r²SCAN ΔSCF on r²SCAN+rVV10 geometries predicts that a Mo atom (in Cl2MoO; bonded to O and 2 Cl, and to Si of the surface) of reacted MoOCl4 (split into Cl2MoO (on Si) and 2 × Cl (on Si)) on bare Si(100) p(2×2) surface with tilted dimers (surface coverage 0.85 nm⁻²) (remark: not checked against measurements; other products may be lower; less sure, as electrons probably drifted into a level that the hole pulls down; less sure for a transition metal in a compound) has a Mo 3d5/2 core-electron binding energy shift (ΔCEBE) from Mo attached to O and 4 Cl in gaseous MoOCl4 of -5.80 eV and a final-state (screening) part of the Mo 3d5/2 shift (relative to Mo bonded to O and 4 Cl in gaseous MoOCl4) of -2.77 eV. rev-vdW-DF2 gives the surface reaction SiCl2CH3(ads) → SiClCH3(ads) + Cl(ads) on C49-TiSi2(021) with Si termination (lattice parameters a < c < b) (remark: the saddle is mainly another motion than the bond's breaking) a TS Si···Cl distance (bond cleavage) of 2.20 Å, a magnitude of the imaginary frequency at the transition state in the rigid-slab approximation of 16 cm⁻¹, a net Bader charge of the adsorbate at the transition state of -0.42 e and a ΔZPE‡ (forward) of -0.02 eV.